Formula & System & Functional & Remark & Result \\
\hline
low-cristobalite SiO$_{2}$(101) (single-silanol coverage: 4.9 nm⁻²) & band of the O-H stretch of OH bonded to Si (one mode per cell) at the reacting site after the step O-HfCl3* + iPrOH → O-HfCl2(OiPr)* + HCl (earlier: HfCl4 binds at O-H and loses Cl as HCl), 1.6 nm² surface cell & r2SCAN+rVV10 & the product may have lower forms & mean length of the stretching bonds 0.962 Å; Cartesian force constant between the bond's two atoms (along the bond) 49.7 eV/Å² \\
breaking of the In-N bond in a cluster model of InN, In(OH)$_{2}$(H$_{2}$O)-NH$_{2}$, on reaction with H$_{3}$PO$_{4}$ in the aqueous phase & extra explicit H2O: 3, etchant: 1 mol/L, path: alternative to lowest found, mechanism: metal binds incoming group first & r2SCAN-D4/SMD//B3LYP-D4 & this method missed its lab check; the metal has fewer neighbors than in many solids, so may react far more easily than its film; the metal may hold too few waters; ωB97M-V's barriers on metals are below measured ones & Gibbs energy barrier at 25 °C (largest rise from the reactants or any minimum reached first) 63.9 kJ/mol \\
Σ7 (321) symmetric tilt boundary about [-111] in CsCl-type RuAl with manganese in place of aluminum & areal solute density 1.0 atoms/nm² & r2SCAN + Landauer transport & this method missed its lab check on pure metals' clean boundaries; the solute hardly binds there; the solute's site lies off the boundary plane; what a magnetic solute adds depends strongly on the functional; may not be converged & specific resistance added to the clean boundary's 0.18 fΩ m²; specific resistance 1.30 fΩ m²; mean electron reflection probability 64.1 %; Landauer conductance per area 0.4913 ×10¹⁵ S/m² \\
substitutional B at the C dangling-bond site (three Si neighbours) near the interface between Al$_{2}$O$_{3}$ and 4H-SiC(0001) & distance from interface 2 1.1 Å, within 4H-SiC, (000-1) C-face in contact with Al$_{2}$O$_{3}$ & r2SCAN meta-GGA & one site in one model; shallow levels aren't counted & stable charge with the Fermi level at the VBM of 4H-SiC 1 e; stable charge with the Fermi level at the CBM of 4H-SiC -2 e \\
aminated monoclinic HfO2(001), with 3.8 bridging NH2 and 3.8 bridging OH per nm² & band of the symmetric Si-C stretch of CH3 bonded to Si (one mode per cell) at the reacting site after the step N-H* + SiMe3(NMe2) → N-SiMe3* + HNMe2, 1.1 nm² cell & rev-vdW-DF2 & not checked against measurements; the product may have lower forms & infrared intensity (per cell, field normal to the surface) 0.0 km/mol \\
rhodium interstitial in amorphous Nb$_{2}$O$_{5}$ & electron chemical potential at midgap & r2SCAN+rVV10 on r2SCAN geometries & not checked against measurements; a learned potential made the glass & most stable charge state 3 e \\
bixbyite dysprosium oxide & gold in an interstitial position (Au$_{i}$) & r2SCAN meta-GGA & - & Bader charge of the Au atom (defect charge +4) 1.06 e; Bader charge of the Au atom (defect charge +3) 0.91 e; Bader charge of the Au atom (defect charge +1) 0.27 e; Bader charge of the Au atom (defect charge -1) -0.71 e \\
pristine Ru(0001) slab & band of the skeletal bend at C bonded to O, two Ru and W (mixed with the Ru-O stretch of O bonded to C and Ru; one mode per cell) at the reacting site after the step W(CO)5* → W(CO)4* + CO* (earlier: W(CO)6 dissociates at its bond to CO), 1.0 nm² surface cell & r2SCAN+rVV10 & the product may have lower forms & share of the named motion in the band 27 % \\
gas-phase dissociative electron attachment e⁻ + Sn(OH)(iPr-amd) → Sn(iPr-amd) + OH⁻ & iPr-amd: N,N'-diisopropylacetamidinato & r2SCAN-D4//ωB97X-D3(BJ) & not checked against measurements & thermochemical threshold energy at 0 K 2.21 eV \\
O vacancy with added N near the interface of amorphous Al$_{2}$O$_{3}$ on monolayer WSe$_{2}$ & 1.7 Å from interface 1 on the amorphous Al$_{2}$O$_{3}$ side & HSE06+D3(BJ) & one site in one model; one charge is only metastable; this method missed its lab check & transition level above valence band of monolayer WSe2 (+1/0) -0.31 eV; transition level above valence band of monolayer WSe2 (0/-1) -0.25 eV \\
ZB gallium arsenide & vacancy–carbon complex (V$_{As}$–C$_{As}$), charge -1, spin 1/2, about C1 symmetry, nucleus: Ga with 3 As at 2.48 to 2.49 Å, with the most spin & HSE06 hybrid DFT & this charge is never the stable one; the isotropic part lacks core polarization & principal ⁶⁹Ga hyperfine value (smallest in size) 1943 MHz; principal ⁶⁹Ga hyperfine value (middle in size) 1944 MHz; principal ⁶⁹Ga hyperfine value (largest in size) 2151 MHz \\
wurtzite gallium nitride & vacancy–scandium complex (V$_{Ga}$–Sc$_{Ga}$), charge -2, spin 1/2, about C1 symmetry, nucleus: Sc with 4 N at 1.94 to 2.17 Å, part of the defect, 4.59 Å from the atom with the most spin & HSE06 hybrid DFT & transition-metal guests' couplings missed their lab check & isotropic ⁴⁵Sc hyperfine coupling a -0.33 MHz; axial ⁴⁵Sc hyperfine coupling b (A∥ = a + 2b) -0.28 MHz \\